Crystal & Symmetry & Method & Result \\
\hline
BaNiSn & P2_1/c, monoclinic & r2SCAN & unscreened plasma energy of the conduction electrons 1.63 eV; minimum unscreened plasma energy over polarizations 1.47 eV; lowest plasmon energy ħω_pl 10.69 eV; solar energy absorption of an opaque layer 50 %; daylight transmission at 10 nm thickness 36 %; width of the hyperbolic region 0.00 eV \\
SrRh3Sn2 & P6/mmm & r2SCAN & unscreened plasma energy of the conduction electrons 4.48 eV; minimum unscreened plasma energy over polarizations 2.55 eV; lowest plasmon energy ħω_pl 13.61 eV; quasi-static Q_LSPR (−ε_1/ε_2) at 633 nm 0.62; solar energy absorption of an opaque layer 40 %; daylight transmission at 10 nm thickness 37 % \\
Mg3In2Bi & P4/mmm, tetragonal & r2SCAN & unscreened plasma energy of the conduction electrons 8.31 eV; minimum unscreened plasma energy over polarizations 6.65 eV; lowest plasmon energy ħω_pl 11.80 eV; quasi-static Q_LSPR (−ε_1/ε_2) at 633 nm 0.57; solar energy absorption of an opaque layer 18 %; daylight transmission at 10 nm thickness 13 % \\
Bi3O3S & R-3, rhombohedral & r2SCAN & unscreened plasma energy of the conduction electrons 1.77 eV; minimum unscreened plasma energy over polarizations 1.58 eV; lowest plasmon energy ħω_pl 9.77 eV; solar energy absorption of an opaque layer 69 %; daylight transmission at 10 nm thickness 69 %; width of the hyperbolic region 0.00 eV \\
RuRhP & F-43m & r2SCAN & unscreened plasma energy of the conduction electrons 7.47 eV; lowest plasmon energy ħω_pl 21.71 eV; quasi-static Q_LSPR (−ε_1/ε_2) at 633 nm 0.32; solar energy absorption of an opaque layer 32 %; daylight transmission at 10 nm thickness 35 %; average interband ε₂ between 800 and 2500 nm 26 \\
Ta10Ge7 & P-31m, trigonal & r2SCAN & unscreened plasma energy of the conduction electrons 2.98 eV; minimum unscreened plasma energy over polarizations 2.93 eV; lowest plasmon energy ħω_pl 20.66 eV; quasi-static Q_LSPR (−ε_1/ε_2) at 633 nm 0.05; solar energy absorption of an opaque layer 42 %; daylight transmission at 10 nm thickness 23 % \\
Sr2PdCu4Ge3 & P-4m2, tetragonal & r2SCAN & unscreened plasma energy of the conduction electrons 4.52 eV; minimum unscreened plasma energy over polarizations 2.37 eV; lowest plasmon energy ħω_pl 13.55 eV; quasi-static Q_LSPR (−ε_1/ε_2) at 633 nm 0.46; solar energy absorption of an opaque layer 38 %; daylight transmission at 10 nm thickness 36 % \\
TiMnPt2 & P4/mmm, tetragonal & r2SCAN & unscreened plasma energy of the conduction electrons 4.17 eV; minimum unscreened plasma energy over polarizations 3.80 eV; lowest plasmon energy ħω_pl 11.39 eV; solar energy absorption of an opaque layer 42 %; daylight transmission at 10 nm thickness 11 %; width of the hyperbolic region 0.00 eV \\
HfTa6Sn6 & P6/mmm, hexagonal & r2SCAN & unscreened plasma energy of the conduction electrons 2.91 eV; minimum unscreened plasma energy over polarizations 2.53 eV; lowest plasmon energy ħω_pl 17.93 eV; solar energy absorption of an opaque layer 45 %; daylight transmission at 10 nm thickness 23 %; width of the hyperbolic region 0.00 eV \\
YScRuIr & F-43m, cubic & r2SCAN & unscreened plasma energy of the conduction electrons 6.25 eV; lowest plasmon energy ħω_pl 12.61 eV; quasi-static Q_LSPR (−ε_1/ε_2) at 633 nm 0.40; solar energy absorption of an opaque layer 41 %; daylight transmission at 10 nm thickness 41 %; average interband ε₂ between 800 and 2500 nm 26 \\
Hf3SiC2 & P6_3/mmc, hexagonal & r2SCAN & unscreened plasma energy of the conduction electrons 4.88 eV; minimum unscreened plasma energy over polarizations 4.49 eV; lowest plasmon energy ħω_pl 20.41 eV; solar energy absorption of an opaque layer 46 %; daylight transmission at 10 nm thickness 24 %; width of the hyperbolic region 0.00 eV \\
Sc4SiC2Sb & P-6m2, hexagonal & r2SCAN & unscreened plasma energy of the conduction electrons 4.78 eV; minimum unscreened plasma energy over polarizations 1.04 eV; lowest plasmon energy ħω_pl 14.33 eV; quasi-static Q_LSPR (−ε_1/ε_2) at 633 nm 0.09; solar energy absorption of an opaque layer 46 %; daylight transmission at 10 nm thickness 32 % \\
CaRhIn2 & Cmcm, orthorhombic & r2SCAN & unscreened plasma energy of the conduction electrons 4.74 eV; minimum unscreened plasma energy over polarizations 3.40 eV; lowest plasmon energy ħω_pl 12.08 eV; quasi-static Q_LSPR (−ε_1/ε_2) at 633 nm 0.36; solar energy absorption of an opaque layer 39 %; daylight transmission at 10 nm thickness 36 % \\
SrAu2In6 & P4/mmm & r2SCAN & unscreened plasma energy of the conduction electrons 6.42 eV; minimum unscreened plasma energy over polarizations 4.28 eV; lowest plasmon energy ħω_pl 11.31 eV; quasi-static Q_LSPR (−ε_1/ε_2) at 633 nm 1.4; solar energy absorption of an opaque layer 18 %; daylight transmission at 10 nm thickness 18 % \\
MnIr3Al4 & Pmmm, orthorhombic & r2SCAN & unscreened plasma energy of the conduction electrons 4.42 eV; minimum unscreened plasma energy over polarizations 3.57 eV; solar energy absorption of an opaque layer 46 %; daylight transmission at 10 nm thickness 34 %; average interband ε₂ between 800 and 2500 nm 28 \\
La2Pd4AgSb3 & P-4m2, tetragonal & r2SCAN & unscreened plasma energy of the conduction electrons 3.52 eV; minimum unscreened plasma energy over polarizations 2.15 eV; lowest plasmon energy ħω_pl 12.04 eV; solar energy absorption of an opaque layer 49 %; daylight transmission at 10 nm thickness 32 %; width of the hyperbolic region 0.00 eV \\
Mg6NiIn2 & P-62m, hexagonal & r2SCAN & unscreened plasma energy of the conduction electrons 5.32 eV; minimum unscreened plasma energy over polarizations 5.10 eV; lowest plasmon energy ħω_pl 11.58 eV; quasi-static Q_LSPR (−ε_1/ε_2) at 633 nm 0.66; solar energy absorption of an opaque layer 25 %; daylight transmission at 10 nm thickness 14 % \\
Sr2Pt4As2P & I-4m2, tetragonal & r2SCAN & unscreened plasma energy of the conduction electrons 2.80 eV; minimum unscreened plasma energy over polarizations 1.57 eV; lowest plasmon energy ħω_pl 14.12 eV; solar energy absorption of an opaque layer 50 %; daylight transmission at 10 nm thickness 36 %; width of the hyperbolic region 0.03 eV \\
MgZr & P-3m1, trigonal & r2SCAN & unscreened plasma energy of the conduction electrons 3.57 eV; minimum unscreened plasma energy over polarizations 3.05 eV; lowest plasmon energy ħω_pl 14.31 eV; quasi-static Q_LSPR (−ε_1/ε_2) at 633 nm 0.49; solar energy absorption of an opaque layer 34 %; daylight transmission at 10 nm thickness 23 % \\
Sr2Pd3Bi4 & Fmmm & r2SCAN+rVV10 & unscreened plasma energy of the conduction electrons 2.93 eV; minimum unscreened plasma energy over polarizations 2.69 eV; lowest plasmon energy ħω_pl 11.11 eV; solar energy absorption of an opaque layer 47 %; daylight transmission at 10 nm thickness 28 %; width of the hyperbolic region 0.00 eV \\
Pt2VAl & P4/mmm & r2SCAN & unscreened plasma energy of the conduction electrons 3.68 eV; minimum unscreened plasma energy over polarizations 2.91 eV; lowest plasmon energy ħω_pl 12.66 eV; solar energy absorption of an opaque layer 44 %; daylight transmission at 10 nm thickness 17 %; width of the hyperbolic region 0.00 eV \\
LaAu4Cd2 & I4/mmm, tetragonal & r2SCAN & unscreened plasma energy of the conduction electrons 4.97 eV; minimum unscreened plasma energy over polarizations 4.85 eV; lowest plasmon energy ħω_pl 10.44 eV; quasi-static Q_LSPR (−ε_1/ε_2) at 633 nm 0.24; solar energy absorption of an opaque layer 37 %; daylight transmission at 10 nm thickness 22 % \\
Zr5AgPb3 & P6_3/mcm, hexagonal & r2SCAN & unscreened plasma energy of the conduction electrons 2.60 eV; minimum unscreened plasma energy over polarizations 1.73 eV; lowest plasmon energy ħω_pl 15.34 eV; solar energy absorption of an opaque layer 48 %; daylight transmission at 10 nm thickness 26 %; width of the hyperbolic region 0.00 eV \\
Rh2CrAl & Fm-3m & r2SCAN & unscreened plasma energy of the conduction electrons 2.26 eV; lowest plasmon energy ħω_pl 17.46 eV; quasi-static Q_LSPR (−ε_1/ε_2) at 633 nm 0.05; solar energy absorption of an opaque layer 43 %; daylight transmission at 10 nm thickness 18 %; average interband ε₂ between 800 and 2500 nm 32 \\